crystal & symmetry & functional & remark & energy of mixing from La2Sn and Ca2Sn in the P63/mmc structure [meV/atom] \\
\hline
Ca3LaSn2 & P-3m1 & r2SCAN & doubtful: the cell and its end members may not have kept one structure & 25.79 \\